{"formula": "Nb₃ZrO₈", "sg": "No. 25", "xc": "PBE", "remark": "doubtful: it includes the strain energy of another functional's geometry", "formation enthalpy [eV atom⁻¹]": -2.58}
{"formula": "Pt₃Cu", "sg": "No. 187", "xc": "PBEsol", "formation enthalpy [eV atom⁻¹]": -0.04}
{"formula": "Sr₂AlNbO₆", "sg": "No. 87", "xc": "PBEsol", "formation enthalpy [eV atom⁻¹]": -3.10}
{"formula": "MoSTe", "sg": "No. 186", "xc": "PBE", "remark": "doubtful: it includes the strain energy of another functional's geometry", "formation enthalpy [eV atom⁻¹]": -0.48}